Simulation summary

* NaPd2H2 (space group I4/mmm, #139): r2SCAN density 7.22 g/cm³, energy above competing phases 71 meV/atom, cohesive energy 2.95 eV/atom, states at Fermi level 0.17 per eV per atom
* Pr2Rh3Ir3B4 (space group P6/mmm, #191): r2SCAN+rVV10 density 12.32 g/cm³, energy above competing phases 33 meV/atom, states at Fermi level 0.45 per eV per atom
* MnH3AsO6 (space group P63, #173): r2SCAN+rVV10 density 3.98 g/cm³, energy above competing phases 19 meV/atom, cohesive energy 4.18 eV/atom
* LiAlS2 (space group I-42d, #122): r2SCAN density 2.06 g/cm³, energy above competing phases -87 meV/atom, cohesive energy 4.24 eV/atom
* LuGaF6 (space group Fm-3m): r2SCAN density 4.61 g/cm³, energy above competing phases 32 meV/atom, cohesive energy 5.17 eV/atom
* Ta3CAs (space group Cmcm): r2SCAN density 14.27 g/cm³, energy above competing phases 111 meV/atom, cohesive energy 7.43 eV/atom, states at Fermi level 0.39 per eV per atom
* RbNa2CuO2 (space group I4/mmm, #139): r2SCAN+rVV10 density 3.80 g/cm³, energy above competing phases -17 meV/atom, cohesive energy 3.40 eV/atom
* Ni2HfTe2 (space group P-3m1, #164): PBE density 7.79 g/cm³, energy above competing phases 53 meV/atom, cohesive energy 4.62 eV/atom, states at Fermi level 0.24 per eV per atom
* Ca2CuZn (space group P63/mmc, #194): r2SCAN+rVV10 density 3.17 g/cm³, cohesive energy 2.70 eV/atom
* RbBa3Bi4O12 (space group R-3c, #167): r2SCAN density 7.80 g/cm³, energy above competing phases -1 meV/atom, cohesive energy 4.33 eV/atom, states at Fermi level 0.11 per eV per atom
* PrPd2Hg4Tl3 (space group I4/mmm, #139): r2SCAN+rVV10 density 12.25 g/cm³, energy above competing phases 23 meV/atom, states at Fermi level 0.37 per eV per atom
* rock-salt LiI: r2SCAN+rVV10 density 4.19 g/cm³, cohesive energy 2.90 eV/atom; vs measured: density = 4.08 g/cm³ (298 K, Eu-activated), cohesive energy = 128 kcal/mol (six-coordinate structure)
* Li2HfP2 (space group P-3m1, #164): r2SCAN+rVV10 density 5.08 g/cm³, energy above competing phases -33 meV/atom, cohesive energy 4.46 eV/atom, states at Fermi level 0.03 per eV per atom
* cubic perovskite RbCaH3: r2SCAN density 2.32 g/cm³, energy above competing phases 9 meV/atom, cohesive energy 2.46 eV/atom
* ThZnSi (space group P-6m2, #187): PBEsol density 8.83 g/cm³, states at Fermi level 0.19 per eV per atom
* KNO (space group C2/m, #12): r2SCAN density 2.45 g/cm³, energy above competing phases 22 meV/atom, cohesive energy 3.67 eV/atom
* PdTeSe (space group P3m1): r2SCAN density 7.70 g/cm³, energy above competing phases 7 meV/atom, cohesive energy 3.29 eV/atom, states at Fermi level 0.42 per eV per atom
* TaO(PO4) (space group P41, #76): r2SCAN density 5.39 g/cm³, energy above competing phases 45 meV/atom, cohesive energy 6.42 eV/atom
* NaNbS2 (space group P-6m2): r2SCAN+rVV10 density 4.20 g/cm³, energy above competing phases 16 meV/atom, cohesive energy 4.95 eV/atom
* CaAlTeBr3 (space group P3m1, #156): r2SCAN+D3 density 3.68 g/cm³, energy above competing phases 1 meV/atom
* RbAuO2 (space group Cmcm, #63): r2SCAN density 6.03 g/cm³, energy above competing phases -116 meV/atom, cohesive energy 3.35 eV/atom; vs measured: density = 6.2 g/cm³ (KCuO2 type, X-ray diffraction)
* LiZnAl (space group Imma): r2SCAN density 3.34 g/cm³, energy above competing phases 33 meV/atom, cohesive energy 2.36 eV/atom, states at Fermi level 0.19 per eV per atom
* ThIr2BeB (space group I4mm, #107): r2SCAN density 13.91 g/cm³, energy above competing phases 34 meV/atom, cohesive energy 6.81 eV/atom, states at Fermi level 0.29 per eV per atom
* SiO(SO4) (space group C2/c, #15): r2SCAN+rVV10 density 3.33 g/cm³, energy above competing phases 29 meV/atom, cohesive energy 5.11 eV/atom
* AgCdTeI (space group R3m, #160): r2SCAN+rVV10 density 5.68 g/cm³, energy above competing phases 49 meV/atom, cohesive energy 2.49 eV/atom
* KZrSe2 (space group P63/mmc, #194): r2SCAN+rVV10 density 4.79 g/cm³, energy above competing phases 10 meV/atom, cohesive energy 4.66 eV/atom, states at Fermi level 0.33 per eV per atom
* Tl4CdTe3 (space group I4/mcm, #140): r2SCAN+rVV10 density 8.91 g/cm³, energy above competing phases 50 meV/atom, cohesive energy 2.60 eV/atom, states at Fermi level 0.04 per eV per atom
* HfMnB4 (space group Cmmm): r2SCAN density 8.76 g/cm³, cohesive energy 6.39 eV/atom, states at Fermi level 0.191 per eV per atom
* MoPb12S2 (space group P-3m1, #164): r2SCAN+rVV10 density 10.35 g/cm³, energy above competing phases 56 meV/atom, cohesive energy 3.43 eV/atom, states at Fermi level 0.45 per eV per atom
* HgIn (space group R-3m, #166): r2SCAN density 10.12 g/cm³, energy above competing phases 0 meV/atom, cohesive energy 1.45 eV/atom, states at Fermi level 0.43 per eV per atom
* RbSr(CO3)F (space group P-6m2, #187): r2SCAN density 3.60 g/cm³, energy above competing phases -9 meV/atom, cohesive energy 5.40 eV/atom
* CaAl2Si2-type BaMg2As2: r2SCAN density 4.13 g/cm³, energy above competing phases -123 meV/atom, cohesive energy 3.39 eV/atom